First-principles data

Compound, Symmetry, System, Theory, Remark, Result
HfZrO4, Pc, "Al on Zr's site next to La on Zr's site, polar orthorhombic phase, Hf and Zr in alternate (001) planes, charge -1, spin 1/2, about C1 symmetry, nucleus: O with 1 Al at 1.87 Å, 1 O at 2.09 Å, 1 Hf at 2.12 Å and 1 La at 2.46 Å, 2.09 Å from the atom with the most spin", r²SCAN on HSE06 geometries, this charge is never the stable one, quadrupolar coupling constant χ of oxygen-17 -6.39 MHz; net unpaired spin inside the atomic Voronoi polyhedron 0.431 electrons
monoclinic ZrO2, P21/c, "Pb on Zr's site, charge -1, spin 1/2, about C1 symmetry, nucleus: O with 2 Zr at 2.03 to 2.06 Å and 1 Pb at 2.30 Å, 2.3 Å from the atom with the most spin", hybrid DFT (HSE06), "this charge is never the stable one; the sign means little, as η is near 1", quadrupolar coupling constant χ of oxygen-17 1.10 MHz; η 0.93
alpha-quartz SiO2, -, "Sn incorporated on the Si sublattice adjacent to Sn incorporated on the Si sublattice, charge -1, spin 1/2, about C1 symmetry, nucleus: O with 2 Sn at 1.97 to 2.03 Å, with the most spin", r²SCAN on HSE06 geometries, "a lower, rearranged state exists", quadrupolar coupling constant χ of oxygen-17 5.72 MHz; net unpaired spin inside the atomic Voronoi polyhedron 0.344 electrons
bixbyite Y2O3, -, "Al incorporated on the Y sublattice adjacent to Hf incorporated on the Y sublattice, charge 0, spin 1/2, on the Y site with 6 O at a mean 2.28 Å and the Y site with 6 O at a mean 2.28 Å, about C1 symmetry, nucleus: O with 1 Hf at 2.08 Å and 3 Y at 2.27 to 2.33 Å, 4.16 Å from the atom with the most spin", r²SCAN on HSE06 geometries, -, quadrupolar coupling constant χ of oxygen-17 -0.95 MHz; net unpaired spin inside the atomic Voronoi polyhedron 0.053 electrons